Calculated properties

the (112̄0) PtCoSi₄ surface [R3̄m, No. 166] (t_film = 7.7 Å) was studied in PBE, where its calculated band gap equals 0.00 eV.
the (0 1 0) TaMo₅ surface [Cmmm, No. 65] (t_film = 13.5 Å) was studied in PBE (remark: doubtful), where its DOS near EF (about ±0.2 eV) equals 0.748 states/eV per atom.
Within MACE-MPA-0 (machine-learned potential), Ta_{Mo} (next to 6 Se) in MoSSe [P6̄m2, No. 187] (1 out of 8) (remark: doubtful: it includes the strain energy of another functional's geometry) is found to have a substitution energy of -0.15 eV.
the (1 1 0) ordered Sn₀.₅Ge₀.₂₅Si₀.₂₅ surface [C2/m, No. 12] (18.3 Å slab, dangling bonds saturated with H) was studied in PBE, where its excess energy per unit surface area vs. the bulk and free H₂ molecules equals 0.415 J m⁻².